With r2SCAN+D3(BJ), we obtain for a neutral zirconium-on-titanium antisite in MgZr2Ti in P4/mmm (36-atom cell) a density of states within about 0.4 eV of the Fermi level of 0.851 states/eV per atom.

Calculations on YCo3Ir2 in P6/mmm with DFT (PBEsol) yield a density of states within about 0.4 eV of the Fermi level of 1.555 states/eV per atom, a spin polarisation near the Fermi level of -42.06 % and a largest spin moment on one atom of 1.377 μB.

Calculations on a neutral native nitrogen interstitial in HfTi5Nb2N8 in I4/mmm (32-atom cell) with WC yield a density of states within about 0.4 eV of the Fermi level of 0.402 states/eV per atom.

With GFN1-xTB (tight binding), we obtain for a neutral silver vacancy defect in AgCu2I4 in I-4 (35-atom cell) a density of states within about 0.4 eV of the Fermi level of 1.511 states/eV per atom.